Li on Mg's site in Ag2MgSiS4 in I-4 was studied in r2SCAN with HSE06 band edges, where its transition level above valence band (0/-1) equals 0.26 eV and its transition level below conduction band (0/-1) equals 2.67 eV. Within hybrid DFT (HSE06), the V_O defect in fresnoite (Ba₂TiSi₂O₈) (site 2a at 0 0 0.78) (remark: further charges may be stable) is found to have a transition level above valence band (+2/+1) of 3.78 eV, a transition level below conduction band (+2/+1) of 2.07 eV, a transition level above valence band (+1/0) of 4.83 eV and a transition level below conduction band (+1/0) of 1.02 eV. Within hybrid DFT (HSE06), the V_In defect in SrLaInO₄ in Pca2₁ is found to have a transition level above valence band (+1/-1) of 1.23 eV, a transition level below conduction band (+1/-1) of 3.08 eV, a transition level above valence band (-1/-3) of 1.40 eV and a transition level below conduction band (-1/-3) of 2.91 eV. Within r2SCAN with HSE06 band edges, the Hᵢ defect in La₃AlO₆ in Cmc2₁ is found to have a transition level above valence band (+1/-1) of 3.60 eV and a transition level below conduction band (+1/-1) of 2.20 eV.